Crystal	System	Method	Remark	Tilt angle of the tails relative to the surface normal [degrees]
clean (-111) surface of monoclinic ZrO2	ordered monolayer of the amine C18H39N (R-NH2 → RNH2*, R = octadecyl), molecular coverage 2.25 nm⁻², 1 per periodic cell	rev-vdW-DF2	this kind of calculation missed its lab check; such tilts were far too large	67